Calculated properties

## adlayer of CH₃ on the Al termination of Al₃Ta(110), in-plane cell area 1.4 nm²
rev-vdW-DF2 results
remark: not checked against measurements
average chemisorption or physisorption energy per adsorbate at 0.7 per nm², negative if bound: -2.13 eV
average chemisorption or physisorption energy per adsorbate at 2.9 per nm², negative if bound: -2.06 eV
average chemisorption or physisorption energy per adsorbate at 4.3 per nm², negative if bound: -2.02 eV
average chemisorption or physisorption energy per adsorbate at 5.7 per nm², negative if bound: -1.96 eV
average chemisorption or physisorption energy per adsorbate at 7.2 per nm², negative if bound: -1.90 eV
average chemisorption or physisorption energy per adsorbate at 8.6 per nm², negative if bound: -1.81 eV

## an adlayer of AlCl on Mo(111), 1.2 nm² cell
rev-vdW-DF2 results
remark: not checked against measurements
average chemisorption or physisorption energy per adsorbate at 9.2 per nm², negative if bound: -3.11 eV
average chemisorption or physisorption energy per adsorbate at 10.8 per nm², negative if bound: -2.96 eV
average chemisorption or physisorption energy per adsorbate at 11.6 per nm², negative if bound: -2.79 eV

## Si-terminated C54-TiSi₂(111) with an adlayer of C₆H₆, in-plane cell area 1.36 nm²
r2SCAN+rVV10//rev-vdW-DF2 results
remark: not checked against measurements
average chemisorption or physisorption energy per adsorbate at 0.7 per nm², negative if bound: -0.49 eV
average chemisorption or physisorption energy per adsorbate at 1.5 per nm², negative if bound: -0.51 eV
average chemisorption or physisorption energy per adsorbate at 2.2 per nm², negative if bound: -0.52 eV
average chemisorption or physisorption energy per adsorbate at 2.9 per nm², negative if bound: -0.54 eV

## CH₃(ads) on TiN(100), mixed N–Ti termination, in-plane cell area 1.07 nm²
optB88-vdW//rev-vdW-DF2 results
remark: not checked against measurements
average chemisorption or physisorption energy per adsorbate at 9.3 per nm², negative if bound: -1.50 eV
average chemisorption or physisorption energy per adsorbate at 10.2 per nm², negative if bound: -1.33 eV

## atomic zinc overlayer on the iridium (111) surface, in-plane cell area 1.03 nm²
r2SCAN+rVV10//rev-vdW-DF2 results
remark: not checked against measurements; lies above a mixture of thinner and denser layers in rev-vdW-DF2
average chemisorption or physisorption energy per adsorbate at 3.9 per nm², negative if bound: -2.34 eV
average chemisorption or physisorption energy per adsorbate at 5.8 per nm², negative if bound: -2.41 eV
average chemisorption or physisorption energy per adsorbate at 7.8 per nm², negative if bound: -2.43 eV
average chemisorption or physisorption energy per adsorbate at 9.7 per nm², negative if bound: -2.48 eV
average chemisorption or physisorption energy per adsorbate at 11.6 per nm², negative if bound: -2.49 eV
average chemisorption or physisorption energy per adsorbate at 13.6 per nm², negative if bound: -2.53 eV

## adlayer of iPr-dad on Co/Si-terminated CoSi(100), 1.56 nm² cell, iPr-dad: 1,4-diisopropyl-1,4-diazabutadiene
RPBE//rev-vdW-DF2 results
remark: not checked against measurements; a forced packing, past saturation
average chemisorption or physisorption energy per adsorbate at 3.2 per nm², negative if bound: 2.20 eV

## N(CH₃)₃* on W(110), in-plane cell area 1.14 nm²
r2SCAN+rVV10//rev-vdW-DF2 results
average chemisorption or physisorption energy per adsorbate at 0.9 per nm², negative if bound: -1.43 eV
average chemisorption or physisorption energy per adsorbate at 1.8 per nm², negative if bound: -1.32 eV
average chemisorption or physisorption energy per adsorbate at 2.6 per nm², negative if bound: -1.13 eV
average chemisorption or physisorption energy per adsorbate at 3.5 per nm², negative if bound: -1.00 eV

## PF₃(ads) on CoSi₂(110), mixed Co–Si termination, in-plane cell area 1.21 nm²
optB88-vdW//rev-vdW-DF2 results
remark: not checked against measurements
average chemisorption or physisorption energy per adsorbate at 0.8 per nm², negative if bound: -1.47 eV
average chemisorption or physisorption energy per adsorbate at 1.6 per nm², negative if bound: -1.48 eV
average chemisorption or physisorption energy per adsorbate at 2.5 per nm², negative if bound: -1.49 eV
average chemisorption or physisorption energy per adsorbate at 3.3 per nm², negative if bound: -1.51 eV
average chemisorption or physisorption energy per adsorbate at 4.1 per nm², negative if bound: -1.39 eV
average chemisorption or physisorption energy per adsorbate at 4.9 per nm², negative if bound: -1.31 eV

## adlayer of CH₃ on the Si termination of Mo₅Si₃(110), in-plane cell area 1.01 nm²
rev-vdW-DF2 results
remark: not checked against measurements; the surface itself rearranges; at best metastable in rev-vdW-DF2; a forced packing, past saturation
average chemisorption or physisorption energy per adsorbate at 13.9 per nm², negative if bound: -1.17 eV

## an adlayer of AlF on Al/Rh-terminated RhAl(110), 1.01 nm² cell
r2SCAN+rVV10//rev-vdW-DF2 results
remark: not checked against measurements; the surface itself rearranges; at best metastable in rev-vdW-DF2; lies above a mixture of thinner and denser layers in rev-vdW-DF2
average chemisorption or physisorption energy per adsorbate at 12.9 per nm², negative if bound: -2.83 eV

## an adlayer of AlF on Al/Co-terminated CoAl(110), 0.91 nm² cell
optB88-vdW//rev-vdW-DF2 results
remark: not checked against measurements
average chemisorption or physisorption energy per adsorbate at 1.1 per nm², negative if bound: -2.75 eV
average chemisorption or physisorption energy per adsorbate at 6.6 per nm², negative if bound: -2.86 eV
average chemisorption or physisorption energy per adsorbate at 8.8 per nm², negative if bound: -2.86 eV
average chemisorption or physisorption energy per adsorbate at 9.9 per nm², negative if bound: -2.76 eV
average chemisorption or physisorption energy per adsorbate at 11.0 per nm², negative if bound: -2.63 eV
average chemisorption or physisorption energy per adsorbate at 12.1 per nm², negative if bound: -2.45 eV

## adlayer of NO on the Al termination of Al₃Ti(110), in-plane cell area 1.4 nm²
rev-vdW-DF2 results
remark: not checked against measurements
average chemisorption or physisorption energy per adsorbate at 0.7 per nm², negative if bound: -3.08 eV

## Rh(211) surface with adsorbed 1,3-cyclohexadiene, 1.78 nm² cell, chd: 1,3-cyclohexadiene
RPBE//rev-vdW-DF2 results
remark: not checked against measurements; lies above a mixture of thinner and denser layers in rev-vdW-DF2
average chemisorption or physisorption energy per adsorbate at 2.8 per nm², negative if bound: -0.41 eV

## CO overlayer on ZrSi₂(021) (Si termination, c < a < b), in-plane cell area 0.92 nm²
r2SCAN+rVV10//rev-vdW-DF2 results
remark: not checked against measurements
average chemisorption or physisorption energy per adsorbate at 1.1 per nm², negative if bound: -1.13 eV
average chemisorption or physisorption energy per adsorbate at 4.4 per nm², negative if bound: -1.12 eV
average chemisorption or physisorption energy per adsorbate at 6.6 per nm², negative if bound: -1.10 eV
average chemisorption or physisorption energy per adsorbate at 8.7 per nm², negative if bound: -0.95 eV
average chemisorption or physisorption energy per adsorbate at 10.9 per nm², negative if bound: -0.81 eV

## adsorbed C₆H₆ layer on Si-terminated h-MoSi₂(101̄1), in-plane cell area 1.07 nm²
r2SCAN+rVV10//rev-vdW-DF2 results
remark: not checked against measurements; a wider cell binds a lone adsorbate more strongly
average chemisorption or physisorption energy per adsorbate at 0.9 per nm², negative if bound: -0.31 eV

## adlayer of dmbd on Ru(10-15), 1.35 nm² cell, dmbd: 2,3-dimethylbutadiene
rev-vdW-DF2 results
remark: not checked against measurements; a forced packing, past saturation
average chemisorption or physisorption energy per adsorbate at 3.7 per nm², negative if bound: -1.40 eV

## NH₃(ads) on HfN(100), mixed Hf–N termination, in-plane cell area 1.03 nm²
optB88-vdW//rev-vdW-DF2 results
remark: not checked against measurements; the program warned about an electronic state
average chemisorption or physisorption energy per adsorbate at 6.8 per nm², negative if bound: -1.04 eV
average chemisorption or physisorption energy per adsorbate at 7.8 per nm², negative if bound: -1.00 eV
average chemisorption or physisorption energy per adsorbate at 8.8 per nm², negative if bound: -0.92 eV
average chemisorption or physisorption energy per adsorbate at 9.7 per nm², negative if bound: -0.82 eV

## adlayer of dmbd on Ru/Si-terminated CsCl-type RuSi(110), 1.7 nm² cell, dmbd: 2,3-dimethylbutadiene
RPBE//rev-vdW-DF2 results
remark: not checked against measurements
average chemisorption or physisorption energy per adsorbate at 0.6 per nm², negative if bound: 0.10 eV
average chemisorption or physisorption energy per adsorbate at 1.2 per nm², negative if bound: 0.24 eV
average chemisorption or physisorption energy per adsorbate at 1.8 per nm², negative if bound: 0.42 eV
average chemisorption or physisorption energy per adsorbate at 2.4 per nm², negative if bound: 0.66 eV

## adlayer of CH₃ on silicon-terminated RhSi (011) of MnP prototype (lattice constants b < a < c), in-plane cell area 1.58 nm²
RPBE//rev-vdW-DF2 results
remark: not checked against measurements; a forced packing, past saturation
average chemisorption or physisorption energy per adsorbate at 11.4 per nm², negative if bound: -1.01 eV

## CO* on Co(0001), in-plane cell area 0.85 nm²
r2SCAN+rVV10//rev-vdW-DF2 results
remark: not checked against measurements; the surface itself rearranges; a forced packing, past saturation; its magnetic state may differ from rev-vdW-DF2's
average chemisorption or physisorption energy per adsorbate at 16.5 per nm², negative if bound: -0.99 eV

## an adlayer of AlCl on Al/Ni-terminated NiAl(110), 0.94 nm² cell
rev-vdW-DF2 results
remark: not checked against measurements
average chemisorption or physisorption energy per adsorbate at 1.1 per nm², negative if bound: -2.33 eV
average chemisorption or physisorption energy per adsorbate at 6.4 per nm², negative if bound: -2.45 eV
average chemisorption or physisorption energy per adsorbate at 7.5 per nm², negative if bound: -2.46 eV
average chemisorption or physisorption energy per adsorbate at 8.5 per nm², negative if bound: -2.40 eV
average chemisorption or physisorption energy per adsorbate at 9.6 per nm², negative if bound: -2.27 eV
average chemisorption or physisorption energy per adsorbate at 10.7 per nm², negative if bound: -2.04 eV

## atomic zinc overlayer on the nickel (111) surface, in-plane cell area 0.85 nm²
rev-vdW-DF2 results
remark: not checked against measurements
average chemisorption or physisorption energy per adsorbate at 1.2 per nm², negative if bound: -1.52 eV
average chemisorption or physisorption energy per adsorbate at 11.8 per nm², negative if bound: -1.66 eV
average chemisorption or physisorption energy per adsorbate at 14.2 per nm², negative if bound: -1.67 eV
average chemisorption or physisorption energy per adsorbate at 16.5 per nm², negative if bound: -1.63 eV
average chemisorption or physisorption energy per adsorbate at 18.9 per nm², negative if bound: -1.61 eV

## C₆H₆-covered Al-terminated γ-TiAl(110), in-plane cell area 1.37 nm²
rev-vdW-DF2 results
remark: not checked against measurements
average chemisorption or physisorption energy per adsorbate at 0.7 per nm², negative if bound: -0.48 eV
average chemisorption or physisorption energy per adsorbate at 1.5 per nm², negative if bound: -0.48 eV
average chemisorption or physisorption energy per adsorbate at 2.2 per nm², negative if bound: -0.47 eV
average chemisorption or physisorption energy per adsorbate at 2.9 per nm², negative if bound: -0.49 eV